Computed values

[PBEsol] cubic ZnS (remark: doubtful: the k-mesh, or the interpolation on it, may be too coarse): energy of formation = -0.8 eV/atom; vs experiment: formation enthalpy = -49.2 kcal/mol (zinc blende, 298 K)